Simulation summary

HSE06 run on calcium difluoride (Fm3̄m), arsenic-for-calcium substitution (As_Ca) (remark: this charge state isn't settled) finished: dNN(As–F) at q = +3 = 1.71 Å, magnitude of the As displacement from its lattice site for defect charge +3 = 0.49 Å, dNN(As–F) at q = +1 = 1.96 Å, magnitude of the As displacement from its lattice site for defect charge +1 = 0.26 Å, dNN(As–F) at q = 0 = 2.11 Å, magnitude of the As displacement from its lattice site for defect charge 0 = 0.01 Å